DFT results

| formula | space group | functional | result |
|---|---|---|---|
| orthorhombic Rb<sub>3</sub>OCl | Pnma, orthorhombic | HSE06 | computed lowest direct bandgap 2.80 eV; computed E<sub>gap</sub> with SO coupling 2.65 eV |
| tetragonal La<sub>2</sub>Pt<sub>3</sub>GaAl<sub>4</sub> | P-4m2, tetragonal | r2SCAN | avg. Bader charge (La) 1.59 e; avg. Bader charge (Pt) -2.94 e; avg. Bader charge (Ga) -0.99 e; avg. Bader charge (Al) 1.66 e |
| K3Ce3PuO8 | R-3m | r2SCAN+U | electron effective mass along the c axis 45 mₑ |
| tetragonal Ca<sub>2</sub>Rh<sub>4</sub>Ga<sub>3</sub>Sn | P-4m2, tetragonal | r2SCAN | Re(ε) at 633 nm -6.2; ε<sub>2</sub> at 633 nm 17 |
| monoclinic Ba<sub>3</sub>CuPtO<sub>6</sub> | C2/c, monoclinic | HSE06 | computed lowest direct bandgap 3.25 eV; computed E<sub>gap</sub> with SO coupling 3.17 eV |
| rhombohedral LaGaF | R-3m, rhombohedral | r2SCAN shifted to the HSE06 gap | n(0) 3.73; clamped-ion dielectric permittivity ε(∞) 13.9; index of refraction at 589 nm 3.90; birefringence Δn at long wavelengths 0.117; optical anisotropy Δn (589 nm) 2.202; energy at which direct absorption first reaches 1 per micrometre 1.28 eV |
| Pt2PdGa | P4/mmm | r2SCAN | computed band gap 0.00 eV |
| tetragonal Rb<sub>3</sub>AgI<sub>2</sub> | I4/mmm, tetragonal | r2SCAN+rVV10 shifted to the HSE06 gap | n(0) 1.92; clamped-ion dielectric permittivity ε(∞) 3.70; index of refraction at 589 nm 2.31; birefringence Δn at long wavelengths 0.060; optical anisotropy Δn (589 nm) 0.391; energy at which direct absorption first reaches 1 per micrometre 2.25 eV |
| CsAg(SeO4)2 | C2/m | r2SCAN + SOC | SOC-induced valence-band spin splitting 0.00 meV; α (VB spin splitting) 0.00 eV Å; spin-splitting energy ΔE (CB) 0.00 meV; conduction-band spin-splitting coefficient α 0.00 eV Å |
| tetragonal Na<sub>3</sub>SbS<sub>4</sub> | - | r2SCAN | ΔE(VB1–VB2) 0.00 eV |
| tetragonal Rb<sub>5</sub>AuI<sub>4</sub> | I4/mmm, tetragonal | r2SCAN+rVV10 | effective mass of holes in the a–b plane 2.2 mₑ |
| Bi2Sn2S5 | P-3m1 | r2SCAN+rVV10 | slope of E<sub>g</sub> versus pressure -76.7 meV/GPa; computed bandgap volume deformation potential α<sub>V</sub> 2.96 eV; computed V(∂E<sub>g</sub>^dir/∂V) 2.56 eV; inverse volume compressibility 38.6 GPa |